Task: estimate the PBEsol result for Gd₂O₂Se (space group I4/mmm, No. 139).
Answer: lowest Γ-point phonon frequency excluding acoustic modes (imaginary reported as negative) 64.42 cm^-1